Simulation summary

compound; space group; system; functional; distance between Ir and its nearest neighbor Te in the 0 charge state [Å]; iridium displacement from the lattice site in the 0 charge state [Å]
rhombohedral Bi2Te3; R-3m; Ir on Bi's site; r2SCAN+rVV10; 2.70; 0.31